Calculations on α-BaZn2As2 (Pnma) with r2SCAN meta-GGA yield a hole effective mass in the Fröhlich model of 0.37 m_e and an electron effective mass in the Fröhlich model of 0.41 m_e.